Within HSE06, the adjacent Fe_W–O_Se complex in free-standing monolayer 2H-WSe2 (remark: such sites, shapes and spins missed their lab check) is found to have an O–W bond length to the nearest neighbor (q = 0) of 2.01 Å, an O Bader charge, charge state 0 of -1.17 e, a Fe–O bond length to the nearest neighbor (q = -1) of 2.10 Å, a Fe Bader charge, charge state -1 of 1.13 e, an O–W bond length to the nearest neighbor (q = -1) of 2.00 Å and an O Bader charge, charge state -1 of -1.17 e.